| Compound | System | Theory | Remark | Result |
|---|---|---|---|---|
| otherwise unpassivated GaN(10$\bar{1}$0) surface | reaction OH* + H* → O* + H2(g) (elimination from an adsorbed fragment; the group's H leaves with the other site's H, and its O atom bonds to that site) at two bonded surface atoms (Ga-OH and N-H), 1.32 nm² cell | r²SCAN+rVV10 | - | d(O-N) of the new bond, product 1.52 Å |
| the reaction HCOOH* → HCO* + OH* on Ru(10-15) precovered with 2.4 Me-amd per nm² | 1.69 nm² cell, Me-amd: N,N'-dimethylacetamidinate | r²SCAN+rVV10//rev-vdW-DF2 | the same calculation in rev-vdW-DF2 missed its lab check on clean surfaces' barriers; any barrier to entering the layer is left out | apparent activation energy relative to the gas-phase reactant -0.79 eV |